First-principles data

Task: estimate the PBEsol result for Ni3 Pt1 Si4 in R3.
Answer: heat of formation -0.4 eV atom⁻¹

Q: What does PBEsol give for Co3TeO6 (tricobalt tellurate) in R-3?
A: The mass per unit volume is 6.163 g/cm^3, the average distance from each atom to its closest neighbor is 1.951 Å, the a is 8.264 Å, the cell parameter along the c axis is 10.94 Å and the average of the 6 shortest interatomic distances from the Co site is 2.118 Å.

Task: estimate the PBEsol result for Co1 Mo2 Ni1 Si2 in R-3m.
Answer: mean density of states in a window of roughly ±0.2 eV centred on EF 0.665 states/eV per atom

Q: What does PBE give for B6 Co1 Fe5 in Amm2 (biaxial ε∥ = +3.6%, (100) plane)?
A: The mean density of states in a window of roughly ±0.4 eV centred on EF is 0.732 states/eV per atom, the spin polarization near the Fermi level is -41.56 %, the largest atomic spin magnetic moment is 1.670 μB and the mean in-plane normal stress in the tension-positive convention is 11.93 GPa.